{"compound": "amorphous Si3N4 with 4.3 NH2 and 4.3 NH per nm²", "system": "reaction N-H* + Hf(NMe2)4 → N-Hf(NMe2)3* + HNMe2 (Hf(NMe2)4 = tetrakis(dimethylamido)hafnium) at a full inhibitor layer of methanesulfonic acid (bound by MeSO3H + NH2* → CH3SO3* + NH3; 3.4 per nm²), less one molecule per cell,, 1.16 nm² cell", "method": "rev-vdW-DF2//r2SCAN+rVV10", "remark": "not checked against measurements; its edge-sharing tetrahedra may be unusually reactive; one patch of a glass that a learned potential made; the slab has a lower form", "transition-state energy relative to the separated reactants [eV]": 0.62, "surface reaction barrier starting from the adsorbed state [eV]": 1.45, "shift of the transition-state energy by the inhibitor, inhibited less uninhibited surface, each at its best site [eV]": 1.25, "reaction energy before product desorption, relative to the separated reactants [eV]": 0.30, "reaction energy from the separated reactants to the separated products [eV]": 0.12}
{"compound": "methylated amorphous SiO2 as a model for SiOCH, with 2.8 Si–CH3 nm⁻² and 1.4 OH nm⁻²", "system": "reaction O-[C3H9Si]* + MoO2Cl2 → O-MoOCl2(O[C3H9Si])* at a full inhibitor layer of (dimethylamino)trimethylsilane (bound by SiMe3(NMe2) + H* → SiC3H9* + C2H7N; 0.7 per nm²), in-plane cell area 1.45 nm²", "method": "rev-vdW-DF2//r2SCAN+rVV10", "remark": "not checked against measurements; one patch of a glass that a learned potential made; the slab may have a lower form", "transition-state energy relative to the separated reactants [eV]": 1.06, "surface reaction barrier starting from the adsorbed state [eV]": 1.48, "reaction energy before product desorption, relative to the separated reactants [eV]": -0.50}
{"compound": "bare Ru(0001) slab", "system": "reaction [C3H7O]* + HfCl4 → Cl* + [C3H7O]HfCl3 at a full inhibitor layer of isopropanol (bound by iPrOH → C3H7O* + ½ H2; 3.8 per nm²), in-plane cell area 1.57 nm²", "method": "r2SCAN+rVV10", "remark": "not checked against measurements; from a constrained structure, not a true saddle; the top may be a constrained point on the way into the layer", "transition-state energy relative to the separated reactants [eV]": 0.06}
{"compound": "bare W(110)", "system": "reaction AlMe2(OiPr) → AlMe(OiPr)* + Me* (AlMe2(OiPr) = isopropoxodimethylaluminium) at a full inhibitor layer of acetic acid (bound by AcOH → C2H3O2* + ½ H2; 7.4 per nm²), 1.48 nm² cell", "method": "r2SCAN+rVV10", "remark": "not checked against measurements; from a constrained structure, not a true saddle; the inhibitors move aside, over an unknown barrier", "transition-state energy relative to the separated reactants [eV]": 5.26, "surface reaction barrier starting from the adsorbed state [eV]": 6.76, "shift of the transition-state energy by the inhibitor, inhibited less uninhibited surface, each at its best site [eV]": 8.24}